First-principles data

Crystal; Symmetry; Method; Mean atomic volume [Å3/atom]
hexagonal KTa3S6 (potassium tantalum sulfide); P-62m, No. 189; DFT-r2SCAN; 24
rhombohedral Ti3Al2N2 (titanium aluminum nitride); R-3m, No. 166; r²SCAN+rVV10; 13